- orthorhombic YNiAl2 in Cmcm: r2SCAN E_form -0.68 eV/atom
- orthorhombic CaVO3 in Pnma: r²SCAN+U E_form -2.94 eV/atom
- zircon-type erbium orthovanadate: r2SCAN E_form -3.32 eV/atom
- monoclinic PtC8S4F12 in P21/c: r²SCAN+D4 E_form -1.10 eV/atom
- hexagonal Dy2OsGa3 in P63/mmc: r2SCAN E_form -0.68 eV/atom
- Hf3TiC4 in R-3m: r2SCAN E_form -1.03 eV/atom
- trigonal ScHf3N2 in P-3m1: r2SCAN E_form -1.34 eV/atom
- rhombohedral bismuth trichloride in R3m: r²SCAN+rVV10 E_form -1.17 eV/atom [experiment: BiCl3 (phase not stated): formation enthalpy = -379.1 kJ/mol (298 K)]
- LuSb3O9 in P21/m: r²SCAN+rVV10 E_form -2.03 eV/atom
- tetragonal strontium yttrium tantalate in I4/m: r2SCAN E_form -3.45 eV/atom
- Gd2Co7-type Y2Ni7: r2SCAN E_form -0.34 eV/atom
- rhombohedral Ra2NF in R-3m: r2SCAN E_form -1.75 eV/atom